Compound	Symmetry	System	Functional	Remark	Result
hexagonal La2O3	-	Sr-vacancy pair (Sr(La)–Va(O)), charge 0, spin 1/2, on the O site with 6 La at a mean 2.73 Å, about Cs symmetry, nucleus: La with 6 O at 2.30 to 2.72 Å, with the most spin	HSE06 hybrid DFT	-	net spin on the atom (in its Voronoi cell) 0.131 electrons; net s spin on the atom (in its PAW sphere) 0.003 electrons; net p spin on the atom (in its PAW sphere) 0.010 electrons; net d spin on the atom (in its PAW sphere) 0.016 electrons; net f spin on the atom (in its PAW sphere) 0.005 electrons
cubic Y2O3	Ia-3	interstitial C, in the lowest form on its migration path	DFT (PBEsol)	a rival form or path lies close; not checked against measurements	relaxation volume (charge -2, Fermi level at the valence band top) 11.7 Å³; relaxation volume (charge -2, Fermi level at the conduction band bottom) 3.5 Å³
AlN(0001), with three F for every four top Al atoms	-	surface Al atom (bonded to 3 N, and to S of the adsorbate; 1.8 Å below the adsorbate-free surface's top heavy atom) beside intact adsorbed EtSH, coverage 1.00 per nm²	HSE06 ΔSCF on r2SCAN+rVV10 geometries	its lab check passed, but had no case like this; the slab has an unscreened polarization field; the slab's own field lowers the top's lines by roughly 0.55 eV against the substrate's; its calibration, in a metal, may not carry over; a bond of the surface opens	core-level Al 2p3/2 binding energy (from the vacuum level of the adsorbate-free surface, calibrated to one measured line) 80.10 eV
gas-phase dissociative ionization e⁻ + PMe2(NEtMe) → PMe(NEtMe) + CH3⁺ + 2 e⁻	-	-	r2SCAN-D4//ωB97X-D3(BJ)	not checked against measurements	thermochemical threshold energy at 0 K 12.80 eV
reaction Ru(acac)2(CO)2(g) + 11/6 SiH3Cl(g) → RuSi(s) + 1/6 SiHCl3(g) + 2 CH3CHO(g) + 4/3 CH3CCH(g) + 2/3 SiCl2(g) + 4 CO(g) + 3 H2(g)	-	acac: acetylacetonate	rev-vdW-DF2	this method missed its lab check, putting depositions too far uphill	electronic reaction energy 7.60 eV; reaction free energy with each gas at 1 bar (200 °C) 0.80 eV; reaction free energy with each gas at 1 bar (300 °C) -0.45 eV; reaction free energy with each gas at 1 bar (400 °C) -1.70 eV
(01-12) InF3 surface	-	ligand transfer F* + SiCl4 → Cl* + SiFCl3, which hands Cl to a top In atom (originally bonded to 6 F; already with 2 Cl in place of as many F), periodic surface cell, 1.17 nm² in area	RPBE//r2SCAN+rVV10	r2SCAN+rVV10 missed its lab check on barriers; a higher saddle may lie on the way; other bonds change too; the saddle covers only a later part of the step; the saddle covers only part of the step	reverse barrier (from the adsorbed products) 2.18 eV
Si dangling bond back-bonded to three O atoms near the SiO2/Si(110) interface	-	4.3 Å into the amorphous SiO2 from interface 2, total charge 0, reaction: Si-H + HCl → Si-Cl + H2	HISS	one path at one site in one model; not checked against measurements	energy of the transition state relative to the neutral passivated site alone and HCl in the gas 2.35 eV; energy of the final state relative to the neutral passivated site alone and HCl in the gas -0.36 eV; reaction energy from separated reactants to separated products -0.48 eV
wurtzite ZnO	P63mc	Ag on Zn's site next to Li on Zn's site, charge -1, spin 1/2, about Cs symmetry, nucleus: Ag with 4 O at 2.02 to 2.31 Å, part of the defect and with the most spin	DD-PBE0 on HSE06 geometries	transition-metal guests' couplings missed their lab check; the orbital term is left out, and may be large	isotropic ¹⁰⁷Ag hyperfine coupling a -15.2 MHz; axial ¹⁰⁷Ag hyperfine coupling b (A∥ = a + 2b) -29.0 MHz
hydrolytic cleavage of the silicon–oxygen bond of the SiO2 model compound Si(OH)F2-OSiH3 by H2O in an aqueous medium	-	microsolvated by 2 additional waters, in pure water, associative channel	LC-ωPBE-D3(BJ)/SMD//B3LYP-D4	this method missed its lab check	Gibbs energy of the reactant complex relative to the separated reactants (25 °C) 12.8 kJ/mol; Gibbs energy of the first transition state relative to the separated reactants (Si-O forms and H transfer, 25 °C) 56.2 kJ/mol; Gibbs energy of the first intermediate relative to the separated reactants (adduct, 25 °C) 36.4 kJ/mol; Gibbs energy of the second transition state relative to the separated reactants (H transfer, 25 °C) 40.4 kJ/mol; Gibbs energy of the second intermediate relative to the separated reactants (adduct, 25 °C) 38.9 kJ/mol; Gibbs energy of the third transition state relative to the separated reactants (Si-O breaks, 25 °C) 46.5 kJ/mol
clean InAs(001)-β2(2×4)	-	reaction Zn(C2H5)2(g) → ZnC2H5* + C2H5* (dissociative adsorption) at the two atoms of one dimer (bare As and bare As), the dimer is a top one, 2.96 nm² cell	rev-vdW-DF2//r2SCAN+rVV10	not checked against measurements	adsorption energy before reaction (negative if bound) -0.57 eV; reaction energy (from the separated reactants to the product) -1.16 eV
amorphous SiO2 with a surface OH density of 4.1 nm⁻²	-	band of the wag of CH2 bonded to two C (one mode per cell) at the reacting site before the step O-H* + O-Si(nPr)Cl2* → (O)2Si(nPr)Cl* + HCl (earlier: Si(nPr)Cl3 binds at O-H and loses Cl as HCl), computational cell 1.5 nm² in area	rev-vdW-DF2	such values missed their lab check in r2SCAN+rVV10; one small patch, and a learned potential made the glass	harmonic wavenumber 1319 cm-1
InGaZnO4 in the amorphous state	-	O atom (bonded to 2 In and 2 Zn; 3.50 Å from the defect) at an O vacancy (charge +2; the missing O was bonded to 1 In, 1 Ga and 2 Zn; nearest metals Zn at 1.9 Å, Ga at 2.0 Å, Zn at 2.4 Å, In at 2.5 Å and Ga at 3.2 Å)	HSE06 on r2SCAN geometries	such values missed their lab check; a learned potential made the glass	quadrupole coupling C_Q of ¹⁷O 4.18 MHz
CoSi2	Fm-3m	randomly placed F atoms on Co sites, 12.1 per 100 lattice sites, or 36% of the Co sites, atoms at rest, averaged over directions	r2SCAN + Kubo-Greenwood on PBEsol geometries	the true value may be far higher, owing to localization; the lattice partly rebuilt itself on relaxing; a cell changed shape, which a film might not allow	residual resistivity 398 μΩ cm; residual resistivity per defect concentration 33 μΩ cm per % of sites
pre-reactive complex for the protonolysis reaction SiF4 + (CH3)2NNH2 → SiF3NHN(CH3)2 + HF in the gas phase	-	in the singlet electronic state	ωB97X-D3(BJ)	-	H-F distance (bond that the reaction forms) 2.31 Å; H-F Mayer bond order (bond that the reaction forms) 0.00
Ti(CH3)Cl3(ads) → Ti(CH3)Cl2(ads) + Cl(ads) on TiSi2(111) (C54 phase, Si termination, Si precoverage 8.8 nm⁻²)	-	slab area 1.36 × 10⁻¹⁴ cm² per cell	harmonic transition-state theory on RPBE//rev-vdW-DF2	may be too fast, as any rise to the separated fragments isn't counted; the reactant is unbound in this method, so this means little	log10 of the forward rate constant in s⁻¹ (200 °C) 8.5; log10 of the forward rate constant in s⁻¹ (300 °C) 9.2; log10 of the forward rate constant in s⁻¹ (400 °C) 9.7
product complex of the gas-phase ligand exchange PtH2(CH3)Cp + AlH3 → PtH3Cp + AlH2(CH3)	-	in the singlet electronic state	ωB97X-D3(BJ)	-	Pt-C distance (bond that the reaction breaks) 3.83 Å; Pt-C Mayer bond order (bond that the reaction breaks) 0.00; Al-H distance (bond that the reaction breaks) 3.67 Å; Al-H Mayer bond order (bond that the reaction breaks) 0.00; Pt-H distance (bond that the reaction forms) 1.55 Å; Pt-H Mayer bond order (bond that the reaction forms) 0.83
the gas-phase ligand exchange MoO2F2 + BCl3 → MoO2ClF + BCl2F	-	-	PW6B95-D3(BJ)//ωB97X-D3(BJ)	not checked against measurements	reaction enthalpy at 298 K -63.6 kJ/mol
a-InGaZnO (In:Ga:Zn = 1:2:1)	-	nearest metal to an H on metal at interstitial H (charge -1)	LAK ΔSCF on r2SCAN geometries	not checked against measurements; a learned potential made the glass; without the cell's charged background, about 0.2 eV higher per unit of positive charge; most sites include a lasting rearrangement of the glass; most sites probably have a lower form	core-level Ga 2p binding-energy shift (relative to its element's mean in the defect-free film, mean over 15 sites where that is Ga) -0.29 eV; core-level Ga 2p binding-energy shift (relative to its element's mean in the defect-free film, lowest of 15 sites where that is Ga) -0.72 eV; core-level Ga 2p binding-energy shift (relative to its element's mean in the defect-free film, highest of 15 sites where that is Ga) 0.32 eV; core-level Ga 2p binding-energy shift (relative to its element's mean in the defect-free film, mean over the 7 sites where it's bonded to 3 O and 1 H) -0.31 eV; core-level Ga 2p binding-energy shift (relative to its element's mean in the defect-free film, mean over the 8 sites where it's bonded to 4 O and 1 H) -0.28 eV; core-level Zn 2p binding-energy shift (relative to its element's mean in the defect-free film, mean over 12 sites where that is Zn) -0.04 eV
CH3CH2I* dissociation to CH2CH2I* + H* on Cl/Ru(0001) with 5.9 Cl atoms/nm²	-	slab area 1.02 × 10⁻¹⁴ cm² per cell	RPBE//rev-vdW-DF2	the barrier may be too high, as the path starts above the reactants' lowest state; the clean surface's value is doubtful	energy of the transition state less that on the clean surface, both relative to the gas 1.81 eV
an extra O atom in amorphous Ta39Al14N47	-	mean over cells, without zero-point energy	PBEsol on rescaled r2SCAN geometries	not checked against measurements; a most stable site has a host atom moved to another place, and a lower one may have been missed; a lower path may have been missed; an unconverged hop may be higher; the glass itself settled at a site, which makes this unsure; for H in metallic glasses such barriers are mostly above the measured ones; a learned potential made the glass	activation energy of diffusion 2.36 eV
BaZrO3 perovskite (2 Ta_Zr + 1 Ba vacancy per 8 f.u.)	-	most favorable arrangement found, cell and ions relaxed, space group R-3m, referred to pseudo-cubic axes a ≤ b ≤ c	DFT-LDA	the same calculation in PBEsol on the r2SCAN+rVV10 structure missed its lab check	optical permittivity along a 4.97; optical permittivity along b 4.97; optical permittivity along c 4.97
P-3m1 hexagonal La2O3 (0001) film, free-standing, 6 cation layers	-	2×2 surface cell of 53 Å² with 1 Y on La sites in the outermost cation layer, unterminated, Miller indices referred to a 3.9 × 3.9 × 6.1 Å cell	r2SCAN+rVV10	this method missed its lab check	segregation energy from the film's middle (negative if favorable) 0.288 eV per Y
Ge on Ga's site with added H near the interface of Al2O3 on GaN(0001)	-	3.5 Å into the GaN from interface 1, the Ga face, (0001), of GaN against Al2O3	r2SCAN meta-GGA	one site in one model; the passivant doesn't stay bonded at the defect; its depth differs with its charge; this method missed its lab check	O-H bond length (charge state +2) 0.980 Å; harmonic O-H stretch wavenumber (charge state +2) 3516 cm-1; anharmonic O-H stretch wavenumber (charge state +2) 3305 cm-1; harmonic O-D stretch wavenumber (charge state +2) 2560 cm-1; anharmonic O-D stretch wavenumber (charge state +2) 2448 cm-1
baddeleyite (ZrO2)	-	C interstitial, total magnetic moment 1 μB for q = +1 and 0 μB for q = 0	r2SCAN meta-GGA	one charge is never the lowest (negative U); the host also self-traps holes; such values missed their lab check	emission width at 0 K (hole capture at charge 0) 0.62 eV
reaction chd* → cyclo[CH2CHCHCHCHCH]* + H* on Ir(111) precovered with 1.9 hfac per nm²	-	1.61 nm² cell, chd: 1,3-cyclohexadiene, hfac: hexafluoroacetylacetonate	harmonic transition-state theory on RPBE//rev-vdW-DF2	any barrier to entering the layer is left out; may be too fast, as any rise to the separated fragments isn't counted	log10 of the reaction probability per collision from the gas (300 °C, if the layer doesn't block it) -10.4
adsorbate-free Mo(110)	-	band of the in-plane vibration of H bonded to three Mo (mixed with the up-and-down vibration of H bonded to three Mo; 2 modes per cell) at the reacting site after the step NH2* → NH* + H* (earlier: NH2 is adsorbed alone), computational cell 1.1 nm² in area	rev-vdW-DF2	not checked against measurements; the product may have lower forms	infrared intensity (per cell, field normal to the surface) 0.2 km/mol
cadmium telluride CdTe	-	Ru on the Cd site, total magnetization (μB): 1 for q = +1, 2 for q = 0, metastable minimum for q = 0	HSE06 hybrid DFT	such values missed their lab check	emission width at 0 K (electron capture at charge +1) 0.12 eV; emission width at 0 K (hole capture at charge 0) 0.11 eV
Ge(110) surface with H termination	-	reaction SiH3CH3(g) + H* → SiH2CH3* + H2(g) (exchange with a surface group; the two bonds swap partners) at a surface Ge atom, slab model with a 1.36 nm² lateral cell	HSE06-D3(BJ)//r2SCAN+rVV10	not checked against measurements	activation barrier (from the adsorbed state) 2.22 eV; transition-state energy (relative to the separated reactants) 1.94 eV; reverse barrier (from the adsorbed products) 2.39 eV; overall barrier (largest rise from any state to a later one, desorption included) 2.22 eV
missing oxygen atom near the interface of o-Hf0.5Zr0.5O2(100) on a-Al2O3	-	0.8 Å into the orthorhombic Hf0.5Zr0.5O2 from interface 1, total charge +1, reaction: H in the O vacancy → the vacancy + H on a nearby anion	HISS	one path at one site in one model; a higher saddle may be missing; not checked against measurements	forward barrier 3.91 eV
otherwise clean GaN(10-10) slab with a single Mg atom in the nearest like top site that has no bond to the site	-	reaction CH3* + H* → CH4(g) (recombinative desorption) at two bonded surface atoms (Ga-CH3 and N-H), slab model with a 1.32 nm² lateral cell	rev-vdW-DF2//r2SCAN+rVV10	not checked against measurements	reaction energy (to the separated products) 1.33 eV; reaction energy (to the adsorbed products, before desorption) 1.15 eV; desorption energy of the gaseous product 0.18 eV
baddeleyite-type HfO2	-	Nb-vacancy pair (Nb(Hf)–Va(O)), charge -2, spin 1/2, on the O site with 4 Hf at a mean 2.20 Å, about C1 symmetry, nucleus: O with 2 Hf at 2.01 to 2.02 Å and 1 Nb at 2.08 Å, 2.08 Å from the atom with the most spin	PBEsol on HSE06 geometries	the sign means little, as η is near 1	quadrupole coupling eQVzz/h of ¹⁷O -0.97 MHz
β-Si3N4(0001) (NH2: 6.0/nm², NH: 6.0/nm²)	-	reaction Ga-N-H* + SiH2I2 → Ga-N-SiH2I* + HI (next cycle's ligand exchange; following N-H* + GaMe3 → N-GaMe2* + CH4 and then N-GaMe2* + NH3 → N-GaMe(NH2)* + CH4 and then N-GaMe(NH2)* + NH3 → N-Ga(NH2)2* + CH4; the grafted Ga is bonded to one N and one NH2 of the surface), simulation box cross-sectional area: 1.50 nm2	RPBE//r2SCAN+rVV10	r2SCAN+rVV10 missed its lab check on barriers; a higher saddle may lie on the way	activation barrier (from the adsorbed state) 0.87 eV; transition-state energy (relative to the separated reactants) 0.32 eV; reverse barrier (from an intermediate) 1.04 eV; overall barrier (largest rise from any state to a later one, desorption included) 0.96 eV